Calculated properties

At the ωB97M-V//ωB97X-D3(BJ) level, the gas-phase dissociation P(SiMe3)Cl2⁺ → PCl2 + SiMe3⁺ (remark: not checked against measurements) shows a fragmentation energy at 0 K of 0.91 eV.
According to ωB97M-V//ωB97X-D3(BJ), the gas-phase dissociation MnCp(CO)(PH3)⁺ → MnCp(PH3)⁺ + CO (remark: not checked against measurements; a ground state's spin is unsure) has a fragmentation energy at 0 K of 0.32 eV.
At the ωB97M-V//ωB97X-D3(BJ) level, the gas-phase dissociation La(NMe2)2(OH)⁻ → La(NMe2)2 + OH⁻ (remark: not checked against measurements) shows a fragmentation energy at 0 K of 3.82 eV.
At the ωB97M-V//ωB97X-D3(BJ) level, the gas-phase dissociation IrCp(vtms)⁺ → Ir(vtms)⁺ (rearranged) + Cp (vtms: vinyltrimethylsilane) (remark: not checked against measurements) shows a fragmentation energy at 0 K of 4.00 eV.
At the ωB97M-V//ωB97X-D3(BJ) level, the gas-phase dissociation Cu(acac)(py)⁻ → Cu(py)⁻ (as loosely held pieces) + acac (acac: acetylacetonato, py: pyridine) (remark: not checked against measurements) shows a fragmentation energy at 0 K of 3.66 eV.
According to ωB97M-V//ωB97X-D3(BJ), the gas-phase dissociation Se(NH2)(NHtBu)⁻ → Se(NHtBu)⁻ + NH2 (remark: not checked against measurements; the ion is at best metastable) has a fragmentation energy at 0 K of 0.65 eV.
According to ωB97M-V//ωB97X-D3(BJ), the gas-phase dissociation Se(NHMe)(NEtMe)⁻ (in loosely held pieces) → Se(NHMe)⁻ + NEtMe (remark: not checked against measurements; the ion is at best metastable) has a fragmentation energy at 0 K of 0.34 eV.
According to ωB97M-V//ωB97X-D3(BJ), the gas-phase dissociation BCl2(NC4H8)⁺ → BCl(NC4H8)⁺ + Cl (ligand: pyrrolidino) (remark: not checked against measurements) has a fragmentation energy at 0 K of 2.57 eV.
At the ωB97M-V//ωB97X-D3(BJ) level, the gas-phase dissociation WOCl4(thf)⁻ → WOCl4⁻ + THF (thf: tetrahydrofuran) (remark: not checked against measurements) shows a fragmentation energy at 0 K of 0.52 eV.
At the ωB97M-V//ωB97X-D3(BJ) level, the gas-phase dissociation NbHEt4⁻ → NbEt4 + H⁻ (remark: not checked against measurements) shows a fragmentation energy at 0 K of 2.45 eV.
According to ωB97M-V//ωB97X-D3(BJ), the gas-phase dissociation In(allyl)Me2⁻ → InMe2⁻ + allyl (remark: not checked against measurements) has a fragmentation energy at 0 K of 1.32 eV.
At the ωB97M-V//ωB97X-D3(BJ) level, isolated rearranged Co(SiH3)(CO)3⁺ dissociating to Co(CO)3⁺ and SiH3 (remark: not checked against measurements; unsure, as CCSD(T) disagrees; the double hybrid and the other functionals disagree) shows a fragmentation energy at 0 K of 1.72 eV.
At the ωB97M-V//ωB97X-D3(BJ) level, the gas-phase dissociation Ti(NMe2)3(OSiH3)⁻ → Ti(NMe2)2(OSiH3)⁻ + NMe2 (remark: not checked against measurements; a ground state's spin is unsure) shows a fragmentation energy at 0 K of 3.59 eV.
According to ωB97M-V//ωB97X-D3(BJ), the gas-phase dissociation In(NMe3)⁻ (in loosely held pieces) → In⁻ + NMe3 (remark: not checked against measurements; an atom's spin-orbit lowering may be too small) has a fragmentation energy at 0 K of 0.11 eV.
According to ωB97M-V//ωB97X-D3(BJ), gas-phase fragmentation of the MgH(NiPr2)⁻ anion to MgH⁻ and neutral NiPr2 (remark: not checked against measurements; the ion is at best metastable) has a fragmentation energy at 0 K of 2.22 eV.
At the ωB97M-V//ωB97X-D3(BJ) level, the gas-phase dissociation AlMe2(AsH3)⁻ (in loosely held pieces) → AlMe(AsH3)⁻ + CH3 (remark: not checked against measurements) shows a fragmentation energy at 0 K of 2.83 eV.